Compound; Space group; Theory; Density of states within about 0.2 eV of the Fermi energy [states/eV per atom]
Ti4W; P21/m; DFT-HSE06; 0.661